We ran r²SCAN+rVV10 on the HCl + chlorinated monoclinic HfO<sub>2</sub>(-111) system with 2.3 terminal and 6.9 bridging Cl per nm² (molecularly adsorbed at 0.76 per nm²) (remark: not checked against measurements) and found that its E<sub>ads</sub> (negative for stable adsorption) is -0.28 eV.
When hexafluoroacetylacetone (enol) adsorbed on amorphous SiO2 with 2.1 OSiMe3 and 2.1 OH per nm² (coverage 0.69 per nm², intact) is calculated with ωB97M-V//r²SCAN+rVV10 (remark: not checked against measurements; one small patch, and a learned potential made the glass; the surface is metastable, as it has a lower form), the E<sub>ads</sub> (negative for stable adsorption) is -0.71 eV.
We ran rev-vdW-DF2 on Si-precovered Mo(110) (10.7 Si per nm²) with adsorbed MoCl<sub>4</sub> (simulation cell of 1.12 nm² in the surface plane) (remark: this method missed its lab check on clean surfaces) and found that its adsorption energy (negative values indicate binding) is -2.33 eV.
When BH<sub>3</sub> adsorption on Si(100)-2×1 with a single H on each atom of every dimer (molecularly adsorbed at 0.85 per nm²) is calculated with RPBE-D3//r²SCAN+rVV10 (remark: not checked against measurements; counts from the monomer, though the vapour can be largely dimers), the E<sub>ads</sub> (negative for stable adsorption) is -0.78 eV.
When CF4 adsorbed on amorphous Al2O3 with 7.2 F per nm² (coverage 0.90 per nm², intact) is calculated with r²SCAN+rVV10 (remark: not checked against measurements; one small patch, and a learned potential made the glass; the surface is metastable, as it has a lower form), the E<sub>ads</sub> (negative for stable adsorption) is -0.42 eV.
When trisilylamine adsorbed on β-Si3N4(0001) with 6.0 F and 6.0 NH per nm² (coverage 0.67 per nm², intact) is calculated with ωB97M-V//r²SCAN+rVV10 (remark: not checked against measurements), the E<sub>ads</sub> (negative for stable adsorption) is -0.59 eV.